{"formula": "C3H6S", "sg": "#14", "xc": "HISS", "theoretical smallest direct gap [eV]": 3.544}
{"formula": "Cr5NiS8", "sg": "P2/m", "xc": "PBEsol+DMFT", "largest lasting magnetic moment of any d shell in the paramagnetic regime [μB]": 3.297, "largest instantaneous d-shell magnetic moment [μB]": 3.516}
{"formula": "C4H5ClN2O4", "sg": "#14", "case": "at 3 GPa", "xc": "HSE06+D3", "longest Cl bond length in the first coordination shell [Å]": 1.434, "relative volume variation [%]": -11.37}
{"formula": "InGa2Al4N7", "sg": "R3m", "xc": "r²SCAN", "a [Å]": 3.174, "c [Å]": 54.86, "ρ [g/cm3]": 4.790, "average nearest-neighbor distance ⟨d_NN⟩ [Å]": 1.913}
{"formula": "Ru2PdNi3GeSi2", "sg": "#40", "case": "at 1.5 GPa", "xc": "PBEsol", "cell volume per atom [Å³/atom]": 12.2}
{"formula": "Mo2SnS6", "sg": "#156", "xc": "rev-vdW-DF2", "E_form [eV atom⁻¹]": -0.67}
{"formula": "CS2", "sg": "Pa-3", "case": "+1.6% biaxial strain in the (001) plane", "xc": "HSE06+D3", "theoretical smallest direct gap [eV]": 4.467, "energy relative to the unstrained structure [meV/atom]": 0.087, "average in-plane stress (σ_xx + σ_yy)/2 (tensile > 0) [GPa]": 0.064}
{"formula": "Zr2ZnN", "sg": "#63", "xc": "HSE06", "N(E) within ~0.2 eV of E_F [states/eV per atom]": 0.359}
{"formula": "CuClI", "sg": "#2", "case": "+0.75% uniaxial strain along [100]", "xc": "PBEsol+DMFT", "largest lasting magnetic moment of any d shell in the paramagnetic regime [μB]": 0.014, "largest instantaneous d-shell magnetic moment [μB]": 0.303, "quasiparticle mass enhancement": 1.003}
{"formula": "C14N2H6SeS", "sg": "#1", "case": "at 1.5 GPa", "xc": "ωB97X", "theoretical smallest direct gap [eV]": 6.724}
{"formula": "SbSeBr", "sg": "#156", "xc": "OFR2", "remark": "doubtful: it includes the strain energy of another functional's geometry", "E_form [eV atom⁻¹]": -0.52}
{"formula": "NbPt3", "sg": "#221", "case": "-1.5% uniaxial strain along [001]", "xc": "LDA", "N(E) within ~0.2 eV of E_F [states/eV per atom]": 1.359, "mean magnitude of the group velocity on the Fermi surface [10⁵ m/s]": 2.513}
{"formula": "Sr2MgGa2As4", "sg": "#12", "case": "+4.5% shear strain between [100] and [010]", "xc": "PBEsol", "N(E) within ~0.2 eV of E_F [states/eV per atom]": 0.194, "energy relative to the unstrained structure [meV/atom]": 4.069, "shear stress [GPa]": 1.237}
{"formula": "ordered Mg0.875Zn0.125", "sg": "#187", "case": "-1% uniaxial strain along [1-100]", "xc": "SevenNet-0 (machine-learned potential)", "cell volume per atom [Å³/atom]": 21.7}
{"formula": "Cr2FeGaN", "sg": "#123", "xc": "r²SCAN", "bulk modulus [GPa]": 100}
{"formula": "AgH2OCl", "sg": "#51", "case": "-2% biaxial strain in the (001) plane", "xc": "PBEsol", "remark": "doubtful", "reciprocal of the direction-averaged inverse hole effective mass [mₑ]": 1.021}
{"formula": "FeCoNi2B4", "sg": "#6", "case": "+1.5% uniaxial strain along [100]", "xc": "PBEsol", "N(E) within ~0.2 eV of E_F [states/eV per atom]": 0.443, "energy relative to the unstrained structure [meV/atom]": 1.959, "σ (uniaxial, tension positive) [GPa]": 5.297}
{"formula": "Sc8Au6InSn", "sg": "#12", "xc": "PBEsol", "E_form [eV atom⁻¹]": -0.76}
{"formula": "Hf2MoSe6", "sg": "#12", "xc": "HSE06", "net spin moment [μ_B/atom]": 0.22}
{"formula": "Hf2Co6C", "sg": "Fm-3m", "xc": "r²SCAN", "E_form [eV atom⁻¹]": -0.27}
{"formula": "CaIrIn", "sg": "Pnma", "xc": "vdW-DF-cx", "N(E) within ~0.4 eV of E_F [states/eV per atom]": 0.458}
{"formula": "TaNb6Co6", "sg": "#166", "case": "+0.75% biaxial strain in the (10-10) plane", "xc": "SevenNet-l3i5 (machine-learned potential)", "energy relative to the unstrained structure [meV/atom]": 1.282, "average in-plane stress (σ_xx + σ_yy)/2 (tensile > 0) [GPa]": 1.881}
{"formula": "Hf3ZrFe4", "sg": "P4/mmm", "case": "+3.38% shear strain between [110] and [001]", "xc": "LAK", "N(E) within ~0.2 eV of E_F [states/eV per atom]": 0.146}
{"formula": "Fe2Co7Pt3", "sg": "#8", "case": "-2% biaxial strain in the (001) plane", "xc": "HSE12s", "theoretical bandgap energy [eV]": 0.00}